First-principles data

## Ba2TeS4 (P21/m)
r2SCAN+rVV10 shifted to the HSE06 gap results
refractive index n at 33° from [100] (λ = 589 nm): 2.56
refractive index n_b at 589 nm: 2.69
n(589 nm) at 52° from c: 3.27

## Ag3Ga (Imm2)
r²SCAN results
V_zz at the Ga nucleus: 2.15 ×10²¹ V/m²
asymmetry parameter η of the Ga EFG tensor: 0.92
Ga quadrupolar coupling magnitude: 8.87 MHz
maximum gallium nuclear quadrupole resonance (NQR) frequency: 5.02 MHz